Formula, Symmetry, System, Method, Result
CoB2O4, I-4, "double counting: following, kelvin: 600", PBEsol+DMFT at 600 K, "spectral weight on magnetic ions normalised to the total at the poorer edge of the DMFT energy gap, assigned 0 if there is no gap or a broad band sets it 90 %; mean long-time local moment on cobalt in dynamical mean-field theory 2.9 μ_B"
Cu2ZnO3, I-4m2, "double counting: following, kelvin: 600", PBEsol+DMFT at 600 K, "spectral weight on magnetic ions normalised to the total at the poorer edge of the DMFT energy gap, assigned 0 if there is no gap or a broad band sets it 42 %"